{"formula": "NbW3S7Se", "sg": "Pm", "xc": "PBE+D3(BJ)", "density of states within about 0.4 eV of the Fermi level [states/eV per atom]": 0.232}
{"formula": "CrMoO₆", "sg": "#123", "xc": "DFT (PBE)", "volume [Å³/atom]": 13}
{"formula": "Nb₂TiHfO₈", "sg": "#47", "xc": "DFT (PBEsol)", "energy of formation [eV/atom]": -3.0}
{"formula": "B2 TiNi", "sg": "Pm-3m", "case": "at 9 GPa", "xc": "DFT (PBEsol)", "lattice constant a [Å]": 2.925, "density [g/cm³]": 7.071, "mean distance to the nearest neighbour [Å]": 2.533, "shortest distance from Ni to another atom [Å]": 2.533, "measured": "TiNi (B2, Pm-3m) at ambient pressure: a = 3.015 Å (298 K); TiNi (austenite, Pm-3m) at ambient pressure: density 6.45 g/cm³"}